NaY2RuO6 (P21/c) | r²SCAN | shear modulus: 65 GPa | E: 165 GPa
GeMn3Si2Ti3 (P-6) | r²SCAN | shear modulus: 86 GPa | E: 208 GPa